Computed values

interstitial O near the interface of SiO2 on 4H-SiC(11-20), 7.4 Å into the 4H-SiC from interface 2, bonded to 1 C + 2 Si at charge +2, bonded to 4 Si at charge -2 by DFT-HSE06 (remark: one site in one model; this method missed its lab check) => effective correlation energy U (charge +1) 0.55 eV, effective correlation energy U (charge 0) 3.26 eV
α-cristobalite SiO2(101) with 4.9 single silanols per nm², band of the bend of OH bonded to Hf and Si (the lower in wavenumber of 2 such; one mode per cell) at the reacting site before the step Hf-O-H* + TiCl4 → Hf-O-TiCl3* + HCl (earlier: HfCl4 binds at O-H and loses Cl as HCl, then H2O replaces the grafted group's Cl with OH, releasing HCl (three times)), 1.6 nm² cell by DFT-PBEsol (remark: such values missed their lab check in r2SCAN+rVV10; less sure, as it couples to atoms that were held) => harmonic wavenumber 545 cm-1
bare Ag(111), ordered monolayer of the phosphonic acid C6H6F9O3P (R-PO(OH)2 → RPO3H* + ½ H2, R = 1H,1H,2H,2H-perfluorohexyl), 2.32 molecules per nm², 1 per cell by r2SCAN+rVV10 on rev-vdW-DF2 geometries (remark: this kind of calculation missed its lab check; such changes were mostly too negative) => change in work function on coating 0.78 eV
intermediate in the aqueous cleavage of the Si-O bond of Si(OH)2-O in the ring Si(OH)2O(SiH2O)2 (a cluster model of strained SiO2) by HF with H3PO4, 3 further explicit waters, etchant at 1 mol/L, its parts already together, associative path; at this point: adduct by B3LYP-D4/C-PCM => Si-O distance (bond to the leaving group) 1.787 Å, Si-F distance (new bond) 1.730 Å, angle between the new bond and the bond to the leaving group 174 degrees
Mo3Si [Pm-3n], S trapped at a vacancy of Mo, S next to 6 Mo and 3 Si, including the vacancy's formation, S taken from S2 gas, removed Mo referred to the pure element by RPBE on rescaled r2SCAN geometries (remark: not checked against measurements) => solution energy (without zero-point energy) 1.61 eV, solution energy (with zero-point energy from r2SCAN) 1.64 eV
amorphous In-Ga-Zn oxide (In:Ga:Zn = 1:1:4), Zn atom (bonded to 4 O; 2.51 Å from the defect) at an O vacancy with one H 4.2 Å away (charge -1; as H on metal; the missing O was bonded to 4 Zn; the metals nearest to the vacant site are Zn at 1.5 Å, Zn at 1.7 Å, In at 2.1 Å, Zn at 2.7 Å and Zn at 3.3 Å) by LAK on r2SCAN geometries (remark: such values missed their lab check; a learned potential made the glass; it may ionize in a larger cell; metals trap two of the electrons, and in HSE06 such forms are almost never as stable as charge +1) => quadrupole coupling C_Q of ⁶⁷Zn 22.4 MHz
AlN, zirconium–zirconium defect pair (ZrAl–ZrAl), charge -1, spin 1/2, about Cs symmetry, nucleus: Al with 4 N at 1.87 to 1.89 Å, 2.82 Å from the atom with the most spin, mean of 2 alike by r2SCAN on HSE06 geometries (remark: the isotropic part lacks core polarization) => isotropic ²⁷Al hyperfine coupling a 0.88 MHz, axial ²⁷Al hyperfine coupling b (A∥ = a + 2b) 1.91 MHz
amorphous InGaZnO_x (In/Ga/Zn molar ratio 1/4/1), O atom (neighbours Ga at 1.97 Å (which has 4 O), Zn at 2.00 Å (5 O), Ga at 2.04 Å (5 O), In at 2.16 Å (6 O); H at 2.25 Å; 2.25 Å from the defect) at interstitial H (charge -1; as H on metal; nearest metals Ga at 1.6 Å, Ga at 1.8 Å, Zn at 2.8 Å, Ga at 3.1 Å and In at 3.2 Å) by DFT-r2SCAN (remark: not checked against measurements; a learned potential made the glass; usually not the lowest form at this charge; without the cell's charged background, about 0.2 eV higher per unit of positive charge; with the core hole its sign may differ) => initial-state O 1s binding-energy shift (relative to its element's mean in the defect-free film) -0.24 eV, initial-state O 1s binding-energy shift (relative to the same atom without the defect) -0.71 eV
Si2N2O on Si(001), N atom (bonded to 1 H at 1.02 Å and 2 Si at 1.75 Å; 4.6 Å from the defect's centre; 4.6 Å into the amorphous Si2N2O from the other interface) at an O vacancy (charge 0; 2.8 Å into the amorphous Si2N2O from the interface) in a stack by PBEsol ΔSCF on HSE06 geometries (remark: atoms' shifts narrowly missed their lab check; one small model of the interface) => core-level N 1s binding-energy shift (relative to the mean line inside the amorphous Si2N2O without the defect) 0.53 eV, initial-state part of the N 1s shift (relative to the mean line inside the amorphous Si2N2O without the defect) 0.28 eV, final-state (screening) part of the N 1s shift (relative to the mean line inside the amorphous Si2N2O without the defect) 0.25 eV
ordered AlSb0.5As0.5 [P-4m2, no. 115], potassium substitutional on aluminum (KAl), an ordered alloy by r2SCAN+rVV10 (remark: the spin is unsure) => unpaired electrons (charge +1) 1, unpaired electrons (charge 0) 2, unpaired electrons (charge -1) 1, unpaired electrons (charge -2) 0.0, local moment on the K atom (charge +1, in its PAW sphere) 0.04 μB, local moment on the K atom (charge 0, in its PAW sphere) 0.02 μB
Be-doped SiGe (F-43m, 7.3×10²⁰ cm⁻³, 3.12% of Si sites substituted), ordered alloy, periodic array of neutral dopants, at the undoped r2SCAN lattice, no spin-orbit coupling by LAK on r2SCAN geometries (remark: not checked against measurements) => shift of the valence band edge on doping (aligned at the host's cores) 0.195 eV, spectral weight kept by the valence band edge 94 %, share of the valence band edge on Be 3.4 %, shift of the conduction band edge on doping (aligned at the host's cores) 0.097 eV, spectral weight kept by the conduction band edge 99 %, share of the conduction band edge on Be 0.3 %
4H-SiC, defect pair of a fluorine substitutional on carbon and a vanadium substitutional on silicon, in its lowest form at each charge by DFT-HSE06 (remark: its two charges lie on unlike sites or axes; not checked against measurements) => transition level above the valence band top at a hydrostatic volume change of -1.5% (+2/0) 1.533 eV, transition level above the valence band top at a hydrostatic volume change of +1.5% (+2/0) 1.509 eV, transition level above the valence band top at -2% biaxial strain in the (001) plane (+2/0) 1.248 eV, transition level above the valence band top at +2% biaxial strain in the (001) plane (+2/0) 1.569 eV, transition level above the valence band top at -1% strain under uniaxial stress along [100] in the most favourable orientation (+2/0) 1.377 eV, transition level above the valence band top at +1% strain under uniaxial stress along [100] in the most favourable orientation (+2/0) 1.495 eV
h-BN, magnesium–hydrogen defect pair (Mg_B–H_i), at the measured lattice, charge 0 by DFT-r2SCAN => Bader charge of N (one atom 1.4 Å from the defect's centre) -2.02 e, Bader charge of N (mean over 2 atoms 1.7 Å from the defect's centre) -2.20 e, Bader charge of B (mean over 2 atoms 2.4 Å from the defect's centre) 2.22 e, Bader charge of B (mean over 2 atoms 2.6 Å from the defect's centre) 2.21 e, Bader charge of B (mean over 2 atoms 2.7 Å from the defect's centre) 2.21 e, Bader charge of N (one atom 3.2 Å from the defect's centre) -2.27 e
CH2 on Ru(0001) with 11.8 preadsorbed O atoms per nm², 1.02 nm² cell by rev-vdW-DF2 => net Bader charge on the adsorbate -0.24 e, work function change on adsorption -0.31 eV, highest harmonic wavenumber of the adsorbate 2976 cm-1
amorphous In-Ga-Zn oxide (In:Ga:Zn = 5:1:3), O atom (bonded to 2 In and 2 Zn; 3.54 Å from the defect) at interstitial H (charge +1; as a hydroxyl; nearest metals Zn at 2.4 Å, Ga at 2.4 Å, In at 2.4 Å, In at 2.5 Å and Zn at 2.6 Å) by DFT-r2SCAN (remark: not checked against measurements; a learned potential made the glass; without the cell's charged background, about 0.2 eV higher per unit of positive charge; with the core hole its sign may differ) => initial-state O 1s binding-energy shift (relative to its element's mean in the defect-free film) -0.23 eV, initial-state O 1s binding-energy shift (relative to the same atom without the defect) 0.30 eV
anatase TiO2(001) hydroxylated to 4.7 terminal OH groups/nm², Ti atom (in C11H19O2Ti; bonded to 2 O and 5 C, and to O of the surface) of the adsorbed product of the step O-Ti(C5Me5)(OMe)2* + H2O → O-Ti(C5Me5)(OH)(OMe)* + MeOH (earlier: Ti(C5Me5)(OMe)3 binds at O-H and loses OMe as MeOH), coverage 0.78 per nm² by HSE06 ΔSCF on r2SCAN+rVV10 geometries (remark: its lab check passed, but had no case like this; the real surface's full reconstruction is left out; its calibration, in a metal, may not carry over; the product may have lower forms; less sure for a transition metal in a compound) => core-level Ti 2p3/2 binding energy (from the vacuum level of the adsorbate-free surface, calibrated to one measured line) 462.46 eV
heavily arsenic-doped ZnSe (F-43m, 1.4×10²¹ dopant atoms/cm³ on 6.25% of the selenium sites), periodic array of neutral dopants, at the undoped r2SCAN lattice, no spin-orbit coupling by DFT-r2SCAN (remark: not checked against measurements) => shift on doping of the lowest level into which the valence band edge splits -0.475 eV, spectral weight of the lowest level into which the valence band edge splits 17 %, shift on doping of the second-lowest level into which the valence band edge splits 0.284 eV, spectral weight of the second-lowest level into which the valence band edge splits 81 %
Ba-W co-doped Pbcn HfO2 (6.25 cat.% Ba, 6.25 cat.% W), stress-free, one quasi-random Hf28Ba2W2O64 cell by r2SCAN+rVV10 => effective coordination number of Ba 6.8, mean bond length of Ba 2.540 Å, effective coordination number of Hf 5.8, mean bond length of Hf 2.086 Å, effective coordination number of W 5.4, mean bond length of W 1.905 Å
the reaction Hf(MeCp)(NH)* → Hf(MeCp)N* + H* on Hf/N-terminated HfN(100) by rev-vdW-DF2 (remark: this method puts whole depositions too far uphill) => reaction energy (each species adsorbed separately) 0.56 eV
Cd-doped wurtzite ZnO with Cd on 25% of cation sites, (0001) film at -3% biaxial strain, one quasi-random Zn36Cd12O48 cell by r2SCAN+rVV10 (remark: not checked against measurements) => static permittivity perpendicular to c (at fixed strain) 9.50, static permittivity along c (at fixed strain) 10.02
ordered Sc0.125Al0.875N [Cm, no. 8], interstitial gold atom (Au_i), an ordered alloy by G₀W₀@r2SCAN + r2SCAN relaxation energies (remark: a lower state may be missing; spin-orbit coupling matters here, and is left out; less sure for a partly filled d or f shell; the host's gap may be too narrow; not converged with the cell's size; not checked against measurements) => transition level above valence band (+1/-1) 4.18 eV
the gas-phase protolysis NbBr5 + CH3CH(CH3)OH → Nb(CH3CH(CH3)O)Br4 + HBr by ωB97X-D3(BJ) => Nb-O distance (new bond in the first product) 1.82 Å, Nb-O Mayer bond order (new bond in the first product) 1.18, Hirshfeld charge on the Nb in the first product 0.68 e, H-Br distance (new bond in the second product) 1.42 Å, H-Br Mayer bond order (new bond in the second product) 0.99
B3-type Al0.75Sc0.25N with cation-site occupancies of 2.08% Mg and 2.08% Zr, stress-free, one quasi-random Al34Sc12ZrMgN48 cell by r2SCAN+rVV10 => mean Bader charge of Al 2.48 e, mean Bader charge of Sc 1.86 e, mean Bader charge of Mg 1.68 e, mean Bader charge of Zr 2.27 e, mean Bader charge of N -2.31 e
zinc-blende ZnS [F-43m], C on Zn's site by DFT-r2SCAN => Bader charge of the C atom (defect charge +2) -0.34 e, Bader charge of the C atom (defect charge +1) -0.28 e, Bader charge of the C atom (defect charge 0) -0.54 e, Bader charge of the C atom (defect charge -1) -0.53 e, Bader charge of the C atom (defect charge -2) -0.72 e